Calculated properties

Ru₂NiGeSi₂ (P4/mmm) | MACE-MPA-0 (machine-learned potential) | shear modulus (Hill average): 61.93 GPa | Young's modulus (Hill average): 170.7 GPa | elastic constant C11: 367.6 GPa | elastic constant C12: 160.2 GPa | elastic constant C13: 177.8 GPa | elastic constant C33: 331.5 GPa